Calculated properties

Ga4Ir4Sr3 (I-43m) | r2SCAN | DOS at the Fermi level (SOC included): 0.52 per eV per atom